- Na$_{2}$LiAg$_{2}$F$_{5}$ (Imm2), pressurized to 6 GPa: PBE maximum first-shell F–neighbour separation r$_{max}$ 2.430 Å, relative change in volume ΔV/V$_{0}$ -9.166 %
- germanium difluoride (GeF$_{2}$) (Pnma), uniaxial strain ε = +1.5% along [010]: rev-vdW-DF2 maximum first-shell F–neighbour separation r$_{max}$ 1.998 Å, mean ε$_{trans}$ -0.396 %
- MnNi$_{3}$F$_{8}$ (P2/m), (001) plane strained biaxially by -1.6%: PBEsol maximum first-shell F–neighbour separation r$_{max}$ 2.063 Å, strain along the (001) plane normal 2.299 %
- ferruccite (sodium fluoroborate) (Cmcm), (100) plane strained biaxially by -0.5%: PBEsol maximum first-shell F–neighbour separation r$_{max}$ 1.406 Å, strain along the (100) plane normal 0.193 %
- Cd$_{3}$F$_{2}$Br$_{2}$Cl$_{2}$ (Fmmm), uniaxial strain ε = +1% along [001]: PBE maximum first-shell F–neighbour separation r$_{max}$ 2.154 Å, mean ε$_{trans}$ -0.262 %
- NaCu$_{3}$F$_{7}$ (C2/c), (010) plane strained biaxially by -3%: PBE (remark: doubtful) maximum first-shell F–neighbour separation r$_{max}$ 1.943 Å, strain along the (010) plane normal 3.117 %
- Na4CuPdF8 (P-1), +1.2% biaxial strain in the (001) plane: r2SCAN maximum first-shell F–neighbour separation r$_{max}$ 1.984 Å, strain along the (001) plane normal -1.243 %
- CsHClF (Ima2), (010) plane strained biaxially by -0.5%: PBEsol maximum first-shell F–neighbour separation r$_{max}$ 1.030 Å
- Sn2NF (Pmn21), -2% uniaxial strain along [100]: rev-vdW-DF2 maximum first-shell F–neighbour separation r$_{max}$ 2.311 Å, mean ε$_{trans}$ 0.456 %
- Nb2O2F3 (C2/c), +1% biaxial strain in the (001) plane: PBEsol maximum first-shell F–neighbour separation r$_{max}$ 2.104 Å, strain along the (001) plane normal -0.991 %
- CuNiF4 (Cmmm), +3% uniaxial strain along [100]: PBE (remark: doubtful) maximum first-shell F–neighbour separation r$_{max}$ 2.077 Å, mean ε$_{trans}$ -0.852 %
- monoclinic cupric fluoride, uniaxial strain ε = -3% along [001]: PBE (remark: not the ground state) maximum first-shell F–neighbour separation r$_{max}$ 1.943 Å
- Ag$_{5}$F$_{3}$I$_{2}$ (Immm), pressurized to 3 GPa: PBE+D3(BJ) maximum first-shell F–neighbour separation r$_{max}$ 2.654 Å, relative change in volume ΔV/V$_{0}$ -4.925 %
- Re$_{2}$N$_{3}$F$_{3}$ (C2), uniaxial strain ε = -0.75% along [001]: PBEsol maximum first-shell F–neighbour separation r$_{max}$ 2.069 Å, mean ε$_{trans}$ 0.209 %
- alpha-cesium fluorosulfite, (001) plane strained biaxially by -1%: PBEsol maximum first-shell F–neighbour separation r$_{max}$ 1.753 Å, strain along the (001) plane normal 0.743 %
- CsRbBi$_{2}$F$_{8}$ (P2/m), (010) plane strained biaxially by +0.5%: PBEsol maximum first-shell F–neighbour separation r$_{max}$ 2.595 Å, strain along the (010) plane normal -0.429 %